Calculated properties

Crystal	Symmetry	Case	experimental value	Method	Calculated band gap [eV]
orthorhombic ordered Mg0.75Cd0.25O	Cmmm	-	-	N12-SX	4.11
Sc2Hf5ZrN8	I4/mmm	-3% biaxial strain in the (110) plane	-	DFT-r2SCAN	0.00
Hf2SnV2Te10	P-3m1	-	-	HSEsol	0.00
trigonal Ti2NiF9	P-3m1	-	-	HSE12	0.00
orthorhombic Ta2O5	Pbam	uniaxial strain ε = +2% along [100]	unstrained Ta2O5 (phase not stated): band gap 3.9 eV	HSE06@PBE	4.84
hexagonal Ni2Mo	P6_3/mmc	-	-	SCAN	0.00
monoclinic C2H6Hg2O6S2	C2/c	-	-	HSEsol+SOC	4.29
monoclinic PdPbS2Te	C2/m	-	-	DFT-HSE06	0.79
MnCo2Sn	Fm-3m	-	-	HSEsol	0.00
orthorhombic ordered Cd0.25Zn0.75Se0.75Te0.25	Imm2	-	-	DFT-HSE06	1.47
trigonal Au5In2Sn2	P-3m1	under 2 GPa	-	PBEsol+D3(BJ)	0.00
Ag4Hg5Al	P4/mmm	on the lattice of Ag4Zn5Al	-	DFT-r2SCAN	0.00